Calculated properties

## a-Si3N4 slab terminated by NH2 (4.3 nm⁻²) and NH (4.3 nm⁻²), MoO2Br2 adsorbed on a full inhibitor layer of acetylacetone (enol) (bound by Hacac + NH2* → C5H7O2* + NH3; 3.4 per nm²), less one molecule per cell,, 1.16 nm² cell, gas at 10 Pa
transition-state theory on rev-vdW-DF2//r²SCAN+rVV10 results
remark: not checked against measurements; one patch of a glass that a learned potential made; the slab has a lower form; with estimated vibrations
base-10 logarithm of the equilibrium fractional coverage of the intact adsorbate at 400 °C, without reactions: -7.5

## a-SiO2 with a surface OH coverage of 4.1 per nm², (1-ethyl-1,4-cyclohexadiene)(ethylbenzene)ruthenium adsorbed on a full inhibitor layer of butylphosphonic acid (bound by BuPO3H2 + OH* → PC4H10O3* + H2O; 3.4 per nm²), 1.45 nm² cell, gas at 10 Pa
transition-state theory on optB88-vdW//r²SCAN+rVV10 results
remark: not checked against measurements; one patch of a glass that a learned potential made; the slab has a lower form; with estimated vibrations
base-10 logarithm of the equilibrium fractional coverage of the intact adsorbate at 250 °C, without reactions: -5.3

## clean Mo(110) surface, triethylaluminium adsorbed, 1.12 nm² cell, gas at 10 Pa
transition-state theory on r²SCAN+rVV10 results
base-10 logarithm of the equilibrium fractional coverage of the intact adsorbate at 250 °C, without reactions: 0.0

## a-Al2O3 with a surface OH coverage of 7.2 per nm², W(CO)6 adsorbed on a full inhibitor layer of aniline (bound by aniline + OH* → C6H6N* + H2O; 4.5 per nm²), less one molecule per cell,, 1.11 nm² cell, gas at 10 Pa
transition-state theory on r²SCAN+rVV10 results
remark: not checked against measurements; one patch of a glass that a learned potential made; the slab has a lower form; with estimated vibrations
base-10 logarithm of the equilibrium fractional coverage of the intact adsorbate at 250 °C, without reactions: -8.9

## clean W(110) surface, MoO2Cl2 adsorbed on a full inhibitor layer of (dimethylamino)trimethylsilane (bound by SiMe3(NMe2) → SiC5H14N* + ½ H2; 2.0 per nm²), 1.48 nm² cell, gas at 10 Pa
transition-state theory on r²SCAN+rVV10 results
remark: not checked against measurements; with estimated vibrations
base-10 logarithm of the equilibrium fractional coverage of the intact adsorbate at 400 °C, without reactions: -0.4

## bare TiN(100), RuO4 adsorbed on a full inhibitor layer of 1,2,4-triazole (bound by triazole → C2H2N3* + ½ H2; 5.6 per nm²), 1.78 nm² cell, gas at 10 Pa
transition-state theory on optB88-vdW//r²SCAN+rVV10 results
remark: not checked against measurements; with estimated vibrations
base-10 logarithm of the equilibrium fractional coverage of the intact adsorbate at 250 °C, without reactions: -7.1

## bare Ru(0001), (cyclopentadienyl)tris(dimethylamido)hafnium adsorbed on a full inhibitor layer of thiophene (bound by thiophene → C4H4S*; 2.5 per nm²), less one molecule per cell,, 1.57 nm² cell, gas at 10 Pa
transition-state theory on r²SCAN+rVV10 results
remark: not checked against measurements; with estimated vibrations
base-10 logarithm of the equilibrium fractional coverage of the intact adsorbate at 250 °C, without reactions: -6.6

## a-HfO2 with 6.7 F/nm², MoF6 adsorbed, 1.19 nm² cell, gas at 10 Pa
transition-state theory on r²SCAN+rVV10 results
remark: not checked against measurements; includes a rearrangement of the surface; one patch of a glass that a learned potential made; the slab has a lower form
base-10 logarithm of the equilibrium fractional coverage of the intact adsorbate at 250 °C, without reactions: 0.0

## Cl/Si(100)-(2×1) at one Cl per dimer atom, BCl3 adsorbed, 1.18 nm² cell, gas at 10 Pa
transition-state theory on optB88-vdW//r²SCAN+rVV10 results
remark: not checked against measurements
base-10 logarithm of the equilibrium fractional coverage of the intact adsorbate at 250 °C, without reactions: -8.8

## clean Cu(111) surface, tetrakis(tert-butoxo)hafnium adsorbed on a full inhibitor layer of butanethiol (bound by BuSH → C4H9S* + ½ H2; 6.1 per nm²), 1.48 nm² cell, gas at 10 Pa
transition-state theory on r²SCAN+rVV10 results
remark: not checked against measurements; with estimated vibrations
base-10 logarithm of the equilibrium fractional coverage of the intact adsorbate at 250 °C, without reactions: -12.4

## a-TiO2 with a surface OH coverage of 4.1 per nm², tricarbonyl(trimethylenemethane)ruthenium adsorbed on a full inhibitor layer of bis(dimethylamino)dimethylsilane (bound by SiMe2(NMe2)2 + H* → SiC4H12N* + C2H7N; 2.0 per nm²), less one molecule per cell,, 1.46 nm² cell, gas at 10 Pa
transition-state theory on rev-vdW-DF2//r²SCAN+rVV10 results
remark: not checked against measurements; one patch of a glass that a learned potential made; with estimated vibrations
base-10 logarithm of the equilibrium fractional coverage of the intact adsorbate at 250 °C, without reactions: -8.6